compound	system	method	remark	result
amorphous Ga-Zn oxide (Ga:Zn = 1:1)	Zn atom (bonded to 5 O; 2.60 Å from the defect) at interstitial H (charge +1; as a hydroxyl; nearest metals Zn at 2.5 Å, Ga at 2.5 Å, Zn at 2.5 Å, Zn at 2.6 Å and Ga at 2.8 Å)	HSE06 on r2SCAN geometries	such values missed their lab check; a learned potential made the glass; includes a lasting rearrangement of the glass; the sign means little, as η is near 1	quadrupole coupling C_Q of ⁶⁷Zn 19.5 MHz
amorphous In-Ga-Zn-O (In:Ga:Zn = 1:1:2)	Zn atom (bonded to 4 O; 2.46 Å from the defect) at interstitial H (charge -1; as a hydroxyl; nearest metals Zn at 2.4 Å, Zn at 2.5 Å, Zn at 2.6 Å, Zn at 2.7 Å and In at 2.8 Å)	HSE06 on r2SCAN geometries	such values missed their lab check; a learned potential made the glass; it may ionize in a larger cell; metals trap two of the electrons, and in HSE06 such forms are almost never as stable as charge +1	quadrupole coupling C_Q of ⁶⁷Zn -26.6 MHz
amorphous In-Zn-O with In:Zn = 1:2	Zn atom (neighbours O at 1.98, 2.01 and 2.13 Å; H at 1.66 Å; nearest metal In at 2.72 Å; 1.66 Å from the defect) at an O vacancy with one H 2.5 Å away (charge -1; as H on metal; the missing O was bonded to 1 In and 3 Zn; the metals nearest to the vacant site are In at 1.6 Å, Zn at 1.8 Å, Zn at 1.8 Å, Zn at 2.1 Å and In at 3.4 Å)	LAK on r2SCAN geometries	such values missed their lab check; a learned potential made the glass; it may ionize in a larger cell; metals trap two of the electrons, and in HSE06 such forms are almost never as stable as charge +1	quadrupole coupling C_Q of ⁶⁷Zn 19.0 MHz; field-gradient asymmetry η 0.88
amorphous In-Ga-Zn-O (In:Ga:Zn = 1:4:1)	Zn atom (bonded to 5 O; 3.22 Å from the defect) at interstitial H (charge -1; as H on metal; nearest metals Ga at 1.5 Å, Ga at 2.6 Å, Ga at 2.6 Å, In at 2.9 Å and Zn at 3.2 Å)	HSE06 on r2SCAN geometries	such values missed their lab check; a learned potential made the glass; usually not the lowest form at this charge; includes a lasting rearrangement of the glass	quadrupole coupling C_Q of ⁶⁷Zn 23.6 MHz
amorphous In-Ga-Zn-O (In:Ga:Zn = 1:3:6)	Zn atom (neighbours O at 1.97, 1.98, 2.07, 2.23 and 2.29 Å; nearest metal Zn at 2.88 Å; 2.5 Å from the defect) at interstitial H (charge +1; as a hydroxyl; nearest metals Zn at 2.3 Å, Zn at 2.4 Å, Zn at 2.5 Å, Ga at 2.8 Å and Zn at 2.8 Å)	LAK on r2SCAN geometries	such values missed their lab check; a learned potential made the glass	quadrupole coupling C_Q of ⁶⁷Zn -26.3 MHz; field-gradient asymmetry η 0.18
amorphous In-Ga-Zn-O (In:Ga:Zn = 3:1:2)	Zn atom (bonded to 4 O; 2.92 Å from the defect) at interstitial H (charge -1; as H on metal; nearest metals In at 1.8 Å, Zn at 2.0 Å, Ga at 2.7 Å, In at 2.8 Å and Zn at 2.9 Å)	HSE06 on r2SCAN geometries	such values missed their lab check; a learned potential made the glass; usually not the lowest form at this charge; includes a lasting rearrangement of the glass; the sign means little, as η is near 1	quadrupole coupling C_Q of ⁶⁷Zn -22.3 MHz
amorphous In-Zn-O with In:Zn = 1:5	Zn atom (bonded to 4 O; 3.76 Å from the defect) at interstitial H (charge -1; as a hydroxyl; nearest metals Zn at 2.4 Å, Zn at 2.5 Å, Zn at 2.7 Å, Zn at 2.8 Å and Zn at 2.8 Å)	r2SCAN	such values missed their lab check; a learned potential made the glass; it may ionize in a larger cell; metals trap two of the electrons, and in HSE06 such forms are almost never as stable as charge +1	quadrupole coupling C_Q of ⁶⁷Zn -27.6 MHz; field-gradient asymmetry η 0.65
amorphous Ga-Zn-O with Ga:Zn = 1:2	Zn atom (bonded to 4 O; 3.61 Å from the defect) at an O vacancy (charge 0; the missing O was bonded to 2 Ga and 1 Zn; nearest metals Zn at 1.5 Å, Ga at 1.9 Å, Ga at 2.4 Å, Ga at 2.9 Å and Zn at 3.2 Å)	HSE06 on r2SCAN geometries	such values missed their lab check; a learned potential made the glass; includes a lasting rearrangement of the glass	quadrupole coupling C_Q of ⁶⁷Zn 23.0 MHz
amorphous In-Zn-O with In:Zn = 2:1	Zn atom (bonded to 4 O; 2.26 Å from the defect) at interstitial H (charge -1; as H on metal; nearest metals Zn at 1.8 Å, In at 1.9 Å, Zn at 2.3 Å, Zn at 2.9 Å and In at 3.5 Å)	LAK on r2SCAN geometries	such values missed their lab check; a learned potential made the glass; usually not the lowest form at this charge	quadrupole coupling C_Q of ⁶⁷Zn 26.7 MHz
amorphous Ga-Zn-O with Ga:Zn = 1:5	Zn atom (bonded to 4 O; 3.63 Å from the defect) at an O vacancy holding one H (charge -1; as H on metal; the missing O was bonded to 4 Zn; nearest metals Zn at 1.6 Å, Zn at 1.7 Å, Zn at 1.7 Å, Zn at 2.2 Å and Zn at 3.5 Å)	LAK on r2SCAN geometries	such values missed their lab check; a learned potential made the glass; metals trap two of the electrons, and in HSE06 such forms are almost never as stable as charge +1	quadrupole coupling C_Q of ⁶⁷Zn 27.0 MHz
amorphous In-Zn-O with In:Zn = 1:3	Zn atom (bonded to 4 O; 2.35 Å from the defect) at interstitial H (charge -1; as a hydroxyl; nearest metals Zn at 2.3 Å, Zn at 2.4 Å, Zn at 2.4 Å, In at 2.7 Å and Zn at 2.8 Å)	LAK on r2SCAN geometries	such values missed their lab check; a learned potential made the glass; it may ionize in a larger cell; metals trap two of the electrons, and in HSE06 such forms are almost never as stable as charge +1; includes a lasting rearrangement of the glass	quadrupole coupling C_Q of ⁶⁷Zn 18.9 MHz
amorphous In-Ga-Zn-O (In:Ga:Zn = 2:1:2)	Zn atom (bonded to 5 O; to 4 O without the defect; 2.65 Å from the defect) at interstitial H (charge -1; as a hydroxyl; nearest metals Zn at 2.6 Å, Zn at 2.7 Å, In at 2.7 Å, Ga at 3.0 Å and Zn at 3.2 Å)	LAK on r2SCAN geometries	such values missed their lab check; a learned potential made the glass; it may ionize in a larger cell; metals trap two of the electrons, and in HSE06 such forms are almost never as stable as charge +1; includes a lasting rearrangement of the glass	quadrupole coupling C_Q of ⁶⁷Zn -20.2 MHz
amorphous In-Ga-Zn-O (In:Ga:Zn = 2:1:3)	Zn atom (bonded to 5 O; 3.40 Å from the defect) at an O vacancy (charge 0; the missing O was bonded to 1 In and 2 Zn; nearest metals Zn at 1.2 Å, In at 1.8 Å, Zn at 2.5 Å, Zn at 3.3 Å and Zn at 3.3 Å)	LAK on r2SCAN geometries	such values missed their lab check; a learned potential made the glass	quadrupole coupling C_Q of ⁶⁷Zn -6.4 MHz
amorphous In-Ga-Zn-O (In:Ga:Zn = 3:1:1)	Zn atom (bonded to 3 O; 3.36 Å from the defect) at an O vacancy holding one H (charge -1; as H on metal; the missing O was bonded to 2 In and 2 Zn; nearest metals Zn at 1.7 Å, In at 2.2 Å, Zn at 2.3 Å, In at 2.6 Å and Zn at 3.7 Å)	r2SCAN	such values missed their lab check; a learned potential made the glass; it may ionize in a larger cell; metals trap two of the electrons, and in HSE06 such forms are almost never as stable as charge +1	quadrupole coupling C_Q of ⁶⁷Zn 45.9 MHz; field-gradient asymmetry η 0.23
amorphous Ga-Zn-O with Ga:Zn = 2:1	Zn atom (bonded to 3 O at 1.91 to 1.96 Å), melt-quench model no. 4, without defects	r2SCAN	such values missed their lab check; a learned potential made the glass	quadrupole coupling C_Q of ⁶⁷Zn 43.5 MHz; field-gradient asymmetry η 0.20
non-crystalline InGaZnO4	Zn atom (bonded to 4 O; to 5 O without the defect; 2.41 Å from the defect) at an O vacancy with one H 2.3 Å away (charge +1; as H on metal; the missing O was bonded to 1 In, 1 Ga and 2 Zn; the metals nearest to the vacant site are Ga at 2.0 Å, Zn at 2.2 Å, Zn at 2.4 Å, In at 3.0 Å and Ga at 3.1 Å)	r2SCAN	such values missed their lab check; a learned potential made the glass	quadrupole coupling C_Q of ⁶⁷Zn 28.1 MHz; field-gradient asymmetry η 0.82
amorphous In-Zn-O with In:Zn = 1:1	Zn atom (bonded to 4 O; 2.82 Å from the defect) at interstitial H (charge -1; as a hydroxyl; nearest metals In at 2.5 Å, In at 2.5 Å, In at 2.7 Å, Zn at 2.8 Å and In at 2.9 Å)	HSE06 on r2SCAN geometries	such values missed their lab check; a learned potential made the glass; it may ionize in a larger cell; metals trap two of the electrons, and in HSE06 such forms are almost never as stable as charge +1; the sign means little, as η is near 1	quadrupole coupling C_Q of ⁶⁷Zn 18.6 MHz
amorphous In-Ga-Zn-O (In:Ga:Zn = 5:1:6)	Zn atom (bonded to 4 O at 1.94 to 2.05 Å) (the lower in coupling of 2 such), melt-quench model no. 6, without defects	HSE06 on r2SCAN geometries	such values missed their lab check; a learned potential made the glass	quadrupole coupling C_Q of ⁶⁷Zn 19.8 MHz
amorphous In-Ga-Zn oxide (In:Ga:Zn = 1:1:4)	Zn atom (bonded to 4 O; 3.38 Å from the defect) at an O vacancy with one H 3.4 Å away (charge -1; as H on metal; the missing O was bonded to 1 Ga and 2 Zn; the metals nearest to the vacant site are Zn at 1.6 Å, Zn at 1.7 Å, Zn at 2.1 Å, Zn at 2.2 Å and Zn at 3.3 Å)	LAK on r2SCAN geometries	such values missed their lab check; a learned potential made the glass; it may ionize in a larger cell; metals trap two of the electrons, and in HSE06 such forms are almost never as stable as charge +1; includes a lasting rearrangement of the glass	quadrupole coupling C_Q of ⁶⁷Zn 18.6 MHz
amorphous In-Ga-Zn-O (In:Ga:Zn = 10:1:1)	Zn atom (bonded to 5 O; to 4 O without the defect; 3.84 Å from the defect) at interstitial H (charge -1; as a hydroxyl; nearest metals In at 2.5 Å, In at 2.6 Å, In at 2.7 Å, In at 2.7 Å and In at 3.0 Å)	r2SCAN	such values missed their lab check; a learned potential made the glass; it may ionize in a larger cell; metals trap two of the electrons, and in HSE06 such forms are almost never as stable as charge +1; includes a lasting rearrangement of the glass	quadrupole coupling C_Q of ⁶⁷Zn -9.6 MHz; field-gradient asymmetry η 0.60